Simulation summary

Au2O(SeO3)2 (Pba2) was studied in the study of doping limits (r2SCAN+rVV10, against HSE06's band edges), where its n-type doping limit below the conduction-band bottom equals -0.41 eV.

Within the study of doping limits (r2SCAN, against HSE06's band edges), YLa₃O₆ (R-3, rhombohedral) is found to have a n-type doping limit below the conduction-band bottom of 0.16 eV and a p-type doping limit above the valence-band top of 0.79 eV.

Within the study of doping limits (r2SCAN+rVV10, against HSE06's band edges), 15R-zinc sulphide is found to have a n-type doping limit below the conduction-band bottom of 0.27 eV and a p-type doping limit above the valence-band top of -0.42 eV.

ZrGeTe₃ (Pnma, orthorhombic) was studied in the study of doping limits (r2SCAN+rVV10, against HSE06's band edges), where its n-type doping limit below the conduction-band bottom equals -0.18 eV and its p-type doping limit above the valence-band top equals -0.38 eV.

Mg₃K₂SiP₄ (C222, orthorhombic) was studied in the study of doping limits (r2SCAN, against HSE06's band edges), where its n-type doping limit below the conduction-band bottom equals 0.619 eV and its p-type doping limit above the valence-band top equals 0.48 eV.

Within the study of doping limits (r2SCAN, against HSE06's band edges), ZrNa₂Te₃ (C2/m, monoclinic) is found to have a n-type doping limit below the conduction-band bottom of -0.20 eV and a p-type doping limit above the valence-band top of -0.05 eV.

Within the study of doping limits (r2SCAN, against HSE06's band edges), Bi₂TeO₆ (Cmce, orthorhombic) is found to have a n-type doping limit below the conduction-band bottom of 0.21 eV and a p-type doping limit above the valence-band top of 1.39 eV.

MgPbO₃ (R3c, rhombohedral) was studied in the study of doping limits (r2SCAN, against HSE06's band edges), where its n-type doping limit below the conduction-band bottom equals -0.93 eV and its p-type doping limit above the valence-band top equals 1.65 eV.

Within the study of doping limits (r2SCAN+rVV10, against HSE06's band edges), Cd₂TeSe (R3m, rhombohedral) is found to have a n-type doping limit below the conduction-band bottom of -0.729 eV and a p-type doping limit above the valence-band top of -0.31 eV.

Within the study of doping limits (r2SCAN+rVV10, against HSE06's band edges), lithium oxychloride (Pm-3m, cubic) is found to have a n-type doping limit below the conduction-band bottom of 1.11 eV and a p-type doping limit above the valence-band top of 0.64 eV.

willemite (zinc silicate) was studied in the study of doping limits (r2SCAN, against HSE06's band edges), where its n-type doping limit below the conduction-band bottom equals -0.47 eV.

macedonite (PTO) was studied in the study of doping limits (r2SCAN, against HSE06's band edges), where its n-type doping limit below the conduction-band bottom equals 0.56 eV and its p-type doping limit above the valence-band top equals 0.27 eV.

Hf₂K₂O₅ (Pnna, orthorhombic) was studied in the study of doping limits (r2SCAN, against HSE06's band edges), where its n-type doping limit below the conduction-band bottom equals 1.75 eV.

ZrAgCsTe₃ (P2₁/m, monoclinic) was studied in the study of doping limits (r2SCAN+rVV10, against HSE06's band edges), where its n-type doping limit below the conduction-band bottom equals -0.285 eV and its p-type doping limit above the valence-band top equals -0.59 eV.

ZrLi₂TeO₆ (R3, rhombohedral) was studied in the study of doping limits (r2SCAN, against HSE06's band edges), where its n-type doping limit below the conduction-band bottom equals 1.44 eV and its p-type doping limit above the valence-band top equals 2.19 eV.

Within the study of doping limits (r2SCAN+rVV10, against HSE06's band edges), Mg3CdSe4 (P-43m) is found to have a n-type doping limit below the conduction-band bottom of -0.27 eV and a p-type doping limit above the valence-band top of 0.27 eV.